Simulation summary

oxygen vacancy near the a-HfO₂/a-Al₂O₃ interface, 5.2 Å deep in the a-HfO₂ layer measured from interface 2, bonded to 4 Hf by HSE06 (remark: one site in one model; a metastable level; this method missed its lab check) => thermodynamic transition level ε(+1/0) relative to the valence band maximum of amorphous HfO₂ 3.75 eV, depth of the (+1/0) defect level below the conduction band edge of amorphous HfO₂ 1.80 eV, thermodynamic transition level ε(+1/0) relative to the valence band maximum of amorphous Al₂O₃ 3.49 eV, depth of the (+1/0) defect level below the conduction band edge of amorphous Al₂O₃ 1.95 eV
V_O + H near the interface of a-HfO₂ on a-SiO₂, a-HfO₂ side of interface 1, d = 1.2 Å by HSE06 (remark: one site in one model; the passivant doesn't stay bonded at the defect; includes a wider rearrangement of the stack; this method missed its lab check) => thermodynamic transition level ε(+3/+1) relative to the valence band maximum of amorphous HfO₂ 3.08 eV